{"formula": "GaIn3Sc2N6", "sg": "Pm, No. 6", "case": "neutral nitrogen vacancy defect (VN) (next to 5 In and 1 Sc), 24-atom simulation cell", "xc": "HSE06", "computed widest DOS gap near the Fermi level EF [eV]": 0.454, "computed ε(lowest unoccupied) − ε(highest occupied) [eV]": 0.000}
{"formula": "niobium diselenide", "sg": "P-6m2, No. 187", "case": "titanium replacing niobium (TiNb) (site 3 of 3), sublattice concentration 1/12", "xc": "r²SCAN+D3(BJ)", "remark": "doubtful: it includes the strain energy of another functional's geometry", "energy of substitution [eV]": -0.47}
{"formula": "NaLi2Ca6N3Se3", "sg": "C2/m", "xc": "AK13", "hole effective mass (harmonic mean over directions) [m₀]": 0.663}
{"formula": "In3S4", "sg": "P-1", "xc": "r2SCAN", "DOS near EF (about ±0.4 eV) [states/eV per atom]": 0.185}
{"formula": "CuSr2P2O8", "sg": "C2/m, No. 12", "case": "(001)-oriented surface, 12.6-Å-thick slab", "xc": "HSE06", "remark": "not the ground state", "computed bandgap [eV]": 3.67}
{"formula": "Ni4CoSi10", "sg": "I4/m, No. 87", "xc": "SevenNet-l3i5 (machine-learned potential)", "ΔEf [eV per atom]": -0.39}
{"formula": "W5Ti2C3N4", "sg": "P3m1, No. 156", "xc": "PBEsol", "K0 [GPa]": 354}
{"formula": "Al3Ag8", "sg": "C2/m, No. 12", "xc": "r2SCAN", "DOS near EF (about ±0.4 eV) [states/eV per atom]": 0.257}